## GeSi13 (space group Cm)
WC results
hole effective mass m_h* harmonically averaged over directions: 0.211 mₑ